## monoclinic CaOCl (No. 12), isolated sheet, 3L
HSE06+D3 results
ionization potential: 8.43 eV

## cubic lithium scandium palladium germanide (LiScPdGe) (No. 216)
HSEsol results
theoretical smallest direct gap: 1.329 eV